crystal; space group; case; functional; remark; energy of the overall reaction per atom removed [eV]
α-Al2O3(0001) slab with a fluorinated surface holding 10.2 F per nm²; -; reaction Al* + 3 F* + PMe3(g) → Al vacancy + AlF3(PMe3)(g) at a top Al atom (originally bonded to 3 F and 3 O), rebuilt surface geometry, in-plane cell area 1.37 nm²; r2SCAN+rVV10; "not checked against measurements; the starting site has a lower form; the surface has many rebuilt forms, and lower ones may exist"; 3.05
clean monoclinic HfO2(-111) surface; -; reaction Hf* + 4 iPrOH(g) → Hf vacancy holding 4 H + Hf(OiPr)4(g) at a top Hf atom (originally bonded to 6 O), surface unit cell of 1.31 nm²; r2SCAN+rVV10; "this method missed its lab check on which materials etch; the last uptake includes an O atom's return to its site"; -0.72
bulk crystalline AlF3; R-3c; etch reaction AlF3(s) + CO(g) → AlF3(CO)(g); ωB97M-V//r2SCAN+rVV10; only r2SCAN+rVV10 has a lab check's verdict; 2.63
fluorinated β-Ga2O3(010), with 11.6 F per nm²; -; reaction Ga* + 3 F* + 3 CH3OH(g) → Ga vacancy + Ga(OCH3)3(g) + 3 HF(g) at a top Ga atom (originally bonded to 3 F and 2 O), 1.37 nm² cell; rev-vdW-DF2//r2SCAN+rVV10; "r2SCAN+rVV10 missed its lab check on which materials etch; the surface is metastable, as it has a lower form"; 4.71
amorphous-phase HfF4; -; reaction Hf* + 4 F* + 4 Hhfac(g) → Hf vacancy + Hf(hfac)4(g) + 4 HF(g) at a top Hf atom (originally bonded to 6 F), surface unit cell of 1.39 nm²; RPBE//r2SCAN+rVV10; "r2SCAN+rVV10 missed its lab check on which materials etch; one site of one small amorphous model"; 2.02
(100) HfF4 surface; -; reaction Hf* + 4 F* + 2 HI(g) → Hf vacancy + HfF2I2(g) + 2 HF(g) at a top Hf atom (originally bonded to 6 F), surface unit cell of 1.52 nm²; RPBE//r2SCAN+rVV10; r2SCAN+rVV10 missed its lab check on which materials etch; 1.52
(-111)-oriented β-ZrF4 surface; -; reaction Zr* + 4 F* + 4 SiCl4(g) → Zr vacancy + ZrCl4(g) + 4 SiFCl3(g) at a top Zr atom (originally bonded to 6 F), surface unit cell of 1.80 nm²; RPBE//r2SCAN+rVV10; r2SCAN+rVV10 missed its lab check on which materials etch; -0.36
bulk crystalline ZnO; P63mc; etch reaction ZnO(s) + 2 Hdmae(g) → Zn(dmae)2(g) + H2O(g) (dmae = 2-dimethylaminoethoxide); ωB97M-V//r2SCAN+rVV10; only r2SCAN+rVV10 has a lab check's verdict; 1.03